Calculations on AlN (wurtzite), Li content 8.33% and Ta content 8.33% of cation sites (fully relaxed, single Al40Li4Ta4N48 SQS) with DFT-LDA (remark: the same calculation in r2SCAN+rVV10 missed its lab check) yield an electromechanical coupling factor kt² of 18.8 %.

With r²SCAN, we obtain for wurtzite AlN with Li on 4.17% of the cation sites and Hf on 8.33% of the cation sites (stress-free, one quasi-random Al42Hf4Li2N48 cell) (remark: the same calculation in r2SCAN+rVV10 missed its lab check) an electromechanical coupling factor kt² of 9.7 %.

Calculations on Sc-substituted wurtzite GaN (29.2% cation-site substitution) (fully relaxed, single Ga34Sc14N48 SQS) with GGA-PBEsol (remark: not checked against measurements) yield an electromechanical coupling factor kt² of 7.5 %.

Calculations on ZnO (wurtzite), Li content 8.33% and In content 8.33% of cation sites (fully relaxed, single Zn40Li4In4O48 SQS) with DFT-LDA (remark: not checked against measurements; the gap is narrow, which makes responses unsure) yield an electromechanical coupling factor kt² of 8.2 %.

Calculations on w-AlN with 8.33% In on the cation sublattice, ordered as complete columns parallel to c (Al44In4N48 supercell, cell shape and volume relaxed to zero stress) with GGA-PBEsol (remark: the same calculation in r2SCAN+rVV10 missed its lab check) yield an electromechanical coupling factor kt² of 6.6 %.

With r²SCAN, we obtain for AlN (wurtzite), Zn content 4.17% and Ti content 4.17% of cation sites (fully relaxed, single Al44Zn2Ti2N48 SQS) (remark: the same calculation in r2SCAN+rVV10 missed its lab check) an electromechanical coupling factor kt² of 6.6 %.

Calculations on wurtzite ZnO with Si on 2.08% of the cation sites and compensating vacancies on 2.08% of the cation sites (stress-free, one quasi-random Zn46SiO48 cell) with r²SCAN+rVV10 (remark: not checked against measurements) yield an electromechanical coupling factor kt² of 8.5 %.

With GGA-PBEsol, we obtain for Mg-substituted wurtzite ZnO (4.17% cation-site substitution) (fully relaxed, single Zn46Mg2O48 SQS) (remark: not checked against measurements) an electromechanical coupling factor kt² of 7.4 %.